compound  symmetry  system  method  remark  result
K4MgAsP  R3m  -  r2SCAN meta-GGA  -  hole mass (harmonic mean over directions) 2.237 m_e
Be3Zn3Se5Te  P3m1  -  TASK  -  hole mass (harmonic mean over directions) 0.344 m_e
N-Nb2O5  C2/m  (001) in-plane biaxial strain of -3.6%  BEEF-vdW  -  hole mass (harmonic mean over directions) 8.754 m_e
Cs3H3MoO3  R3  under uniaxial strain of +2% in the [1-100] direction, other dimensions fixed  WC  doubtful  hole mass (harmonic mean over directions) 8.717 m_e
Mg4Se5Sn  R-3m  -  r2SCAN meta-GGA  -  hole mass (harmonic mean over directions) 0.679 m_e
AgCNSe  Pnnm  (010) in-plane biaxial strain of +1.2%  DFT (PBEsol)  -  hole mass (harmonic mean over directions) 0.590 m_e; energy relative to the unstrained cell 0.488 meV/atom; mean in-plane stress, positive in tension 0.396 GPa
1T-SnSe2  P-3m1  +1.5% biaxial strain in the (10-10) plane, other dimensions held  rev-vdW-DF2  -  hole mass (harmonic mean over directions) 0.662 m_e; energy relative to the unstrained cell 2.675 meV/atom; mean in-plane stress, positive in tension 1.084 GPa
O4TiZr  P2/c  (010) biaxial strain, ε∥ = -3%, ε⊥ = 0  DFT (PBEsol)  -  hole mass (harmonic mean over directions) 1.515 m_e; energy relative to the unstrained cell 36.68 meV/atom; mean in-plane stress, positive in tension -19.83 GPa